First-principles data

1. hydroxylated α-Al<sub>2</sub>O<sub>3</sub>(0001) termination with 15.3 μ-OH/nm², O atom (in a molecule with no bond to the surface; bonded to H and C; accepting 2 H bonds from O, donating an H bond to O) of intact adsorbed MeOH, adsorbed at an areal density of 0.73/nm²: r2SCAN ΔSCF on r2SCAN+rVV10 geometries binding energy E<sub>b</sub> of the oxygen 1s level with respect to the vacuum level of the surface without adsorbates (calibrated to one measured line) 536.86 eV, O 1s chemical shift referenced to the substrate's own O 1s line 2.62 eV, O 1s XPS shift due to initial-state effects, measured from the substrate's own peak 1.56 eV, final-state relaxation term in BE(O 1s) − BE(substrate O 1s) 1.06 eV
2. OH-terminated α-cristobalite SiO<sub>2</sub>(101) bearing 4.9 single Si–OH groups per square nanometer, surface O atom (bonded to Si, and to Hf of the adsorbate; 0.3 Å below the adsorbate-free surface's top heavy atom) beside the adsorbed product of the step O-Hf(NEtMe)3* + tBuOH → O-Hf(NEtMe)2(OtBu)* + HNEtMe (earlier: Hf(NEtMe)4 binds at O-H and loses NEtMe as HNEtMe), adsorbed at an areal density of 0.61/nm²: PBEsol ΔSCF on r2SCAN+rVV10 geometries (remark: its lab check passed, but had no case like this; the product may have lower forms) binding energy E<sub>b</sub> of the oxygen 1s level with respect to the vacuum level of the surface without adsorbates (calibrated to one measured line) 536.40 eV, O 1s chemical shift referenced to the substrate's own O 1s line -1.54 eV
3. O-enriched TiN(001)/monoclinic HfO<sub>2</sub>(010)/TiN(001) heterostructure (O excess of 7.5 nm⁻²), O atom (bonded to 1 Si at 1.73 Å and 3 Hf at 2.26 to 2.27 Å; bonded to the added Si; 4.4 Å into the monoclinic HfO2(010) from the electrode's outer plane) at Si on Hf's site (3.4 Å into the monoclinic HfO2(010) from the electrode's outer plane) in a stack: r2SCAN ΔSCF (remark: atoms' shifts narrowly missed their lab check; one small model of the interface; the oxide's binding energies are probably too high) XPS binding energy of O 1s with respect to the Fermi level, calibrated to a single experimental line 531.74 eV
4. clean monoclinic HfO<sub>2</sub>(-111) surface, surface O atom (bonded to 2 Hf, and to Si of the adsorbate; 0.1 Å above the adsorbate-free surface's top heavy atom) beside reacted Si2H6 (split into SiH3 (on O) and SiH3 (on Hf)), adsorbed at an areal density of 0.76/nm²: HSE06 ΔSCF on r2SCAN+rVV10 geometries (remark: its lab check passed, but had no case like this; other products may be lower) binding energy E<sub>b</sub> of the oxygen 1s level with respect to the vacuum level of the surface without adsorbates (calibrated to one measured line) 536.62 eV, O 1s chemical shift referenced to the substrate's own O 1s line 1.14 eV
5. pristine Cu(111), O atom (in OH; bonded to H, and to 2 Cu of the surface) of reacted H2O2 (split into 2 × OH (on Cu)), adsorbed at an areal density of 1.14/nm²: RPBE ΔSCF on r2SCAN+rVV10 geometries (remark: other products may be lower) Fermi-referenced O 1s XPS binding energy calibrated to a single measured peak 530.56 eV
6. a-Al<sub>2</sub>O<sub>3</sub> between ruthenium (0001) contacts, mean line of the regular O atoms 3 to 5.5 Å from the metal in the amorphous Al2O3 in a stack: PBEsol ΔSCF on r2SCAN geometries (remark: one small model of the interface; the stack has a lower, rebuilt form; the oxide's binding energies are probably too high) XPS binding energy of O 1s with respect to the Fermi level, calibrated to a single experimental line 531.41 eV
7. hydroxylated MgO(111) substrate with 13.1 × 10¹⁴ bridging OH groups/cm², surface O atom (bonded to H and 3 Mg, and to Hf of the adsorbate; 0.2 Å above the adsorbate-free surface's top heavy atom; one of 2 alike) beside the adsorbed product of the step O-H* + Hf(NMe2)4 → O-Hf(NMe2)3* + HNMe2, adsorbed at an areal density of 1.09/nm²: PBEsol ΔSCF on r2SCAN+rVV10 geometries (remark: its lab check passed, but had no case like this; the product may have lower forms) binding energy E<sub>b</sub> of the oxygen 1s level with respect to the vacuum level of the surface without adsorbates (calibrated to one measured line) 534.32 eV, O 1s chemical shift referenced to the substrate's own O 1s line 1.96 eV
8. clean monoclinic ZrO<sub>2</sub>(-111) surface, O atom (in HO2; bonded to H and O, and to Zr of the surface) of reacted H2O2 (split into HO2 (on Zr) and H (on O)), adsorbed at an areal density of 0.75/nm²: HSE06 ΔSCF on r2SCAN+rVV10 geometries (remark: its lab check passed, but had no case like this; other products may be lower; less sure, as electrons probably drifted into a level that the hole pulls down) binding energy E<sub>b</sub> of the oxygen 1s level with respect to the vacuum level of the surface without adsorbates (calibrated to one measured line) 538.62 eV, O 1s chemical shift referenced to the substrate's own O 1s line 3.44 eV
9. bare (111) slab of bixbyite-phase In<sub>2</sub>O<sub>3</sub>, surface O atom (bonded to 4 In; 1.8 Å below the surface's top heavy atom; one of 12 alike): PBEsol ΔSCF on r2SCAN+rVV10 geometries O 1s photoelectron peak position on a vacuum-referenced binding-energy scale calibrated with one experimental line 534.98 eV, O 1s chemical shift referenced to the substrate's own O 1s line -0.13 eV
10. amorphous InGaZnO4 with 6.9 OH per nm², surface O atom (bonded to Ga, and to Ta of the adsorbate; 1.0 Å below the adsorbate-free surface's top heavy atom) beside reacted TaCl5 (split into Cl4Ta (on In and O) and Cl (on Ga)), coverage 0.86 per nm²: PBEsol ΔSCF on r2SCAN+rVV10 geometries (remark: its lab check passed, but had no case like this; one small patch, and a learned potential made the glass; the surface is metastable, as it has a lower form; other products may be lower) binding energy E<sub>b</sub> of the oxygen 1s level with respect to the vacuum level of the surface without adsorbates (calibrated to one measured line) 535.39 eV, O 1s chemical shift referenced to the substrate's own O 1s line 0.75 eV
11. p(2×2) asymmetric-dimer reconstruction of clean Si(100), O atom (in C5O5W; bonded to C; O-C 1.14 Å) of reacted W(CO)6 (split into C5O5W (on Si) and CO (on Si)), adsorbed at an areal density of 0.85/nm²: PBEsol ΔSCF on r2SCAN+rVV10 geometries (remark: its lab check passed, but had no case like this; other products may be lower; less sure, as electrons probably drifted into a level that the hole pulls down) binding energy E<sub>b</sub> of the oxygen 1s level with respect to the vacuum level of the surface without adsorbates (calibrated to one measured line) 538.49 eV
12. Ir(111) surface with a 1/4 ML (2×2) oxygen overlayer in fcc hollow sites, O atom (in OH; bonded to H, and to Ir of the surface) of reacted acetic acid (split into C2H3O (on Ir and O) and OH (on Ir)), adsorbed at an areal density of 0.98/nm²: r2SCAN ΔSCF on r2SCAN+rVV10 geometries (remark: other products may be lower) Fermi-referenced O 1s XPS binding energy calibrated to a single measured peak 529.54 eV
13. clean NiSi(010) (Pnma setting, b the shortest axis), O atom (bonded to 2 Si of the surface) of adsorbed atomic O, adsorbed at an areal density of 0.89/nm²: r2SCAN ΔSCF on r2SCAN+rVV10 geometries (remark: its lab check passed, but had no case like this; the thin slab distorts; the surface is metastable, as it has a lower form; a bond of the surface opens) Fermi-referenced O 1s XPS binding energy calibrated to a single measured peak 530.41 eV
14. hydrogen-terminated 4H-SiC(0001) with a single Si–H bond on every outermost Si atom, O atom (in ClMoO2; bonded to Mo; one of 2 alike) of the adsorbed product of the step Si-H* + MoO2Cl2 → Si-MoO2Cl* + HCl, adsorbed at an areal density of 1.02/nm²: PBEsol ΔSCF on r2SCAN+rVV10 geometries (remark: its lab check passed, but had no case like this; the product may have lower forms; less sure, as electrons probably drifted into a level that the hole pulls down) binding energy E<sub>b</sub> of the oxygen 1s level with respect to the vacuum level of the surface without adsorbates (calibrated to one measured line) 536.39 eV
15. pristine Mo(110), O atom (in C4O4W; bonded to C, and to 2 Mo of the surface) of the adsorbed product of the step W(CO)5* → W(CO)4* + CO* (earlier: W(CO)6 dissociates at its bond to CO), adsorbed at an areal density of 0.89/nm²: r2SCAN ΔSCF on r2SCAN+rVV10 geometries (remark: its lab check passed, but had no case like this; the product may have lower forms) Fermi-referenced O 1s XPS binding energy calibrated to a single measured peak 531.23 eV
16. pristine W(110), O atom (in CO; bonded to C) of reacted CoCp(CO)2 (split into C6H5CoO (on W) and CO (on W)), adsorbed at an areal density of 0.88/nm²: PBEsol ΔSCF on r2SCAN+rVV10 geometries (remark: its lab check passed, but had no case like this; other products may be lower) Fermi-referenced O 1s XPS binding energy calibrated to a single measured peak 531.20 eV